Calculated properties

gas-phase reaction SiH2(NHtBu)2 + NH3 → SiH(NH2)(NHtBu)2 + H2 by ωB97M-V//PBE0-D3(BJ) (remark: not checked against measurements; the barrier from the reactants' complex may be much higher) -> ΔH‡ (298 K), one step, relative to separated reactants 134.2 kJ mol⁻¹, single-step activation free energy from separated reactants at 298 K and 1 bar 184 kJ mol⁻¹, single-step activation free energy from separated reactants at 500 K and 1 bar 218 kJ mol⁻¹, single-step activation free energy from separated reactants at 700 K and 1 bar 251 kJ mol⁻¹
the reaction Ni(CH3CH(CH3)NCHCHNC(CH3)CH3)(iPr-dad)* → Ni(iPr-dad)* + CH3CH(CH3)NCHCHNC(CH3)CH3* on Ni/Si-terminated NiSi(111), iPr-dad: 1,4-diisopropyl-1,4-diazabutadiene by harmonic transition-state theory on RPBE//rev-vdW-DF2 (remark: the surface itself rearranges; close to its periodic image, so may depend on the cell's size; the barrier may be far too high, as the path may not begin at the reactant's lowest pose; no saddle was found on the path) -> lg(k<sub>rev</sub>/s⁻¹) at 300 °C, site-normalised, unit coverages -13.2
SiCl<sub>3</sub>F* → SiCl<sub>3</sub>* + F* on the Si-terminated Mo<sub>5</sub>Si<sub>3</sub>(110) surface by rev-vdW-DF2 (remark: this method missed its lab check) -> forward barrier E<sub>a</sub>,fwd, referenced to the adsorbed reactant 0.84 eV, E<sub>a</sub>,app (from the gas-phase reactant) 0.46 eV
STO (space group Pm-3m, No. 221), cubic perovskite structure, in tension along [100], other stresses relaxed by DFT-r2SCAN (remark: in r2SCAN the structure is unstable, or nearly so, even before it's strained) -> true stress at 1% elongation 2.86 GPa, true stress at 2.5% elongation 6.66 GPa, true stress at 5% elongation 11.8 GPa, true stress at 7.5% elongation 15.8 GPa, true stress at 10% elongation 18.8 GPa, true stress at 12.5% elongation 21.1 GPa
gas-phase reaction Rh(EtCp)(cod) → Rh(CH3)(cod) + cyclo[C(CH2)CHCHCHCH], cod: 1,5-cyclooctadiene by RPBE//PBE0-D3(BJ) (remark: the same calculation in ωB97M-V missed its lab check on main-group barriers; a bond opens before this saddle, over an unknown barrier) -> Eyring activation enthalpy at 298 K (single step) 248.0 kJ mol⁻¹
aqueous conversion of [Pb(C2H7NO)(H2O)4]²⁺ (distorted pentagonal pyramidal, singlet, ligand bound by 1 alcohol OH and 1 amine N, protonated at coordinated alcohol O) to [Pb(C2H7NO)(H2O)2]²⁺ (seesaw, singlet, ligand bound by 1 alcohol OH and 1 amine N, protonated at coordinated alcohol O), balanced by liquid water; ligand, in any protonation state: ethanolamine by LC-ωPBE-D3(BJ)/SMD//B3LYP-D4 with no outer waters (remark: not checked against measurements) -> standard Gibbs free energy change at 25 °C -13.9 kJ mol⁻¹
gaseous ZnMeF, name: fluoro(methyl)zinc by binary-encounter-Bethe (BEB) theory on Hartree-Fock orbitals with an ωB97M-V threshold (remark: not checked against measurements) -> total electron ionization cross section at 12 eV 0.0559 Å², total electron ionization cross section at 15 eV 0.365 Å², total electron ionization cross section at 20 eV 1.56 Å², total electron ionization cross section at 30 eV 3.50 Å², total electron ionization cross section at 50 eV 5.45 Å², total electron ionization cross section at 70 eV 6.14 Å²
SiMe3(OEt) adsorbed on Si(100)-(2×1), with one Cl on each dimer atom, non-dissociative adsorption, θ = 0.85 nm⁻² by r²SCAN+rVV10 (remark: not checked against measurements) -> E<sub>ads</sub> (negative for stable adsorption) -0.42 eV
bare Mo(110) surface, C atom (in C2H5Zn; bonded to 3 H and C) of the adsorbed product of the step ZnEt2 → ZnEt* + Et*, surface concentration Γ = 0.89 nm⁻² by r²SCAN ΔSCF on r²SCAN+rVV10 geometries (remark: its lab check passed, but had no case like this; the product may have lower forms; a charge-transfer final state, so the main line may lie higher) -> C 1s BE (vs. E<sub>F</sub>, one-point calibration to experiment) 284.33 eV
bare TiN(100), reaction [C5H7O2]* + Ru(chd)(CO)3 → [C5H7O2]Ru(chd)(CO)2* + CO (Ru(chd)(CO)3 = tricarbonyl(1,3-cyclohexadiene)ruthenium) at a full inhibitor layer of acetylacetone (enol) (bound by Hacac → C5H7O2* + ½ H2; 3.4 per nm²), 1.78 nm² cell, gas at 10 Pa by transition-state theory on rev-vdW-DF2//r²SCAN+rVV10 (remark: not checked against measurements; a structure isn't fully relaxed; from a constrained structure, not a true saddle; its electronic state is in doubt; with estimated vibrations) -> common logarithm of the forward reaction rate coefficient (per second, from the adsorbed state) at 250 °C -43.9
gas-phase EI fragmentation pathway W(PF<sub>3</sub>)<sub>2</sub> + e⁻ → [W(PF<sub>3</sub>)]⁺ + PF<sub>3</sub> + 2e⁻ by PBE0-D3(BJ)//ωB97X-D3(BJ) (remark: not checked against measurements) -> thermochemical onset at 0 K 8.62 eV
a regular C-C bond with added 2 H near the interface of SiO2 on the polar faces of 4H-SiC (model 4), 1.1 Å into the 4H-SiC from interface 1, the Si face, (0001), of 4H-SiC against SiO2 by DFT-HSE06 (remark: one site in one model; a metastable level; the passivant doesn't stay bonded at the defect; the defect moves or rebonds away from this site; this method missed its lab check) -> E<sub>t</sub> − E<sub>v</sub> (+4/+3), 4H-SiC 0.32 eV
C6H6 adsorbed on Si-terminated tetragonal WSi2(112) by detailed balance with unit sticking on optB88-vdW//rev-vdW-DF2 (remark: the same calculation in rev-vdW-DF2 missed its lab check on binding energies) -> desorption rate constant at 200 °C, log10(k/s⁻¹) 7.1, desorption rate constant at 300 °C, log10(k/s⁻¹) 8.8, desorption rate constant at 400 °C, log10(k/s⁻¹) 10.0
m-hafnia, complex formed by a Nb dopant on a Hf site and a C dopant on an O site, charge -1, at a 4-fold site of O, C1 symmetry, local vibrational mode: the only one, mainly a stretch of Nb-C by HSE06 at r²SCAN's lattice (remark: its lab check passed, but had no case like this) -> harmonic vibrational wavenumber 933 cm^-1
adsorbed H<sub>2</sub>O on Rh(111) with preadsorbed O at 7.9 atoms/nm², slab cell with a surface area of 1.01 nm² by RPBE//rev-vdW-DF2 (remark: the same calculation in rev-vdW-DF2 missed its lab check on clean surfaces; the layer rearranges into a higher form than its reference, and a lower one may exist; the search may have missed a lower arrangement of the layer) -> adsorption energy (negative values indicate binding) 0.04 eV, adsorption energy penalty vs. the clean surface (positive = weaker binding) 0.11 eV
polar orthorhombic (Pca21) ZrO<sub>2</sub> with La on 3.12% of the cation sites and F on 1.56% of the anion sites, stress-free cell, one SQS of composition Zr<sub>31</sub>LaO<sub>63</sub>F, uniform +P to -P reversal, polar ↔ spacer layers by HSE06 on r²SCAN+rVV10 geometries (remark: not checked against measurements) -> polarization switching barrier 44.4 meV per formula unit